Simulation summary

compound, symmetry, case, theory, remark, formation energy [eV]
Al4Hf2C5, R-3m, "neutral oxygen interstitial, 33-atom simulation cell, with respect to the elemental phases", PW91, doubtful: it includes the strain energy of another functional's geometry, -0.88